Q: What does r2SCAN+rVV10 give for rhombohedral Cd2GeI6 [R-3m, no. 166]?
A: The bulk modulus is 18 GPa.